Simulation summary

| Compound | Space group | System | Method | Remark | Surface energy [J/m2] | observed |
|---|---|---|---|---|---|---|
| Ta5Mo4Ni | P4/mmm | (110) surface, 4.5 Å film | PBEsol | - | 2.83 | - |
| AgAuHf | P4/mmm | (110)-oriented surface, d_slab = 5.0 Å | SOGGA | doubtful: it includes the strain energy of another functional's geometry | 1.45 | - |
| Al3RhIr2Hf3 | P-62m | (10-10)-oriented surface, d_slab = 18.6 Å | MS-PBEl | doubtful: it includes the strain energy of another functional's geometry | 2.35 | - |
| Si2CGe | C2 | (100)-oriented surface, d_slab = 6.9 Å | PBEsol | - | 1.22 | - |
| NiK2O2 | I4/mmm | (110)-oriented surface, d_slab = 8.3 Å | r2SCAN | - | 0.24 | - |
| SnCu2P2 | P-3m1 | (10-11)-oriented surface, d_slab = 8.8 Å | r2SCAN | - | 0.52 | - |
| YPd2ZnGa2 | P-3m1 | (11-20) surface, 4.3 Å film | PET-OMat-S (machine-learned potential) | - | 1.06 | - |
| SrAuZn3 | I4mm | (100) surface, 8.5 Å film | HISS | doubtful: it includes the strain energy of another functional's geometry | 0.82 | - |
| Ag8Au | I4/mmm | (100)-oriented surface, d_slab = 8.6 Å | HSE06 | doubtful: it includes the strain energy of another functional's geometry | 0.92 | - |
| CaRhGeSi2 | I4mm | (100) surface, 6.2 Å film | PBEsol | - | 1.12 | - |
| Rh3Co4 | R3m | (11-20) surface, 3.9 Å film | MACE-MPA-0 (machine-learned potential) | - | 2.28 | - |
| Pb6S2SeTe3 | C2/m | (010)-oriented surface, d_slab = 6.6 Å | PBEsol | - | 0.55 | - |
| IrTaHf2 | P4/mmm | (110)-oriented surface, d_slab = 9.2 Å | SevenNet-l3i5 (machine-learned potential) | - | 1.44 | - |
| Cu3Au | I4/mmm | (100)-oriented surface, d_slab = 7.4 Å | PBEsol | - | 1.65 | - |
| Mo3Ti | Cmmm | (010)-oriented surface, d_slab = 11.2 Å | PET-OMAD-S (machine-learned potential) | - | 2.66 | - |
| AlNiS2 | I-42d | (110)-oriented surface, d_slab = 3.7 Å | LDA | doubtful: it includes the strain energy of another functional's geometry | 0.77 | - |
| AlIrTaLi | F-43m | (110)-oriented surface, d_slab = 10.8 Å | r2SCAN | - | 2.46 | - |
| V4Pd | Fmmm | (010) surface, 8.5 Å film | SG4 | doubtful: it includes the strain energy of another functional's geometry | 2.51 | - |
| NiBaSb | P2_13 | (001)-oriented surface, d_slab = 13.6 Å | MACE-MPA-0 (machine-learned potential) | - | 0.59 | - |
| Cr2FeSe4 | C2/m | (110)-oriented surface, d_slab = 17.0 Å | HSE06 | doubtful: it includes the strain energy of another functional's geometry | 0.52 | - |
| Ca2PdCuAl4 | Amm2 | (010) surface, 6.2 Å film | MACE-MPA-0 (machine-learned potential) | - | 1.05 | - |
| NaCl | - | (001)-oriented surface, d_slab = 8.4 Å | PBEsol+D3(BJ) | - | 0.36 | surface energy = 0.3 J/m² ((001) face, extrapolated to 0 K, cleavage or contact angle) |
| AuNiTi2 | P4mm | (110)-oriented surface, d_slab = 8.9 Å | HISS | doubtful: it includes the strain energy of another functional's geometry | 1.71 | - |
| Pb4SnSSe4 | C2/m | (010) surface, 6.4 Å film | r2SCAN | - | 0.55 | - |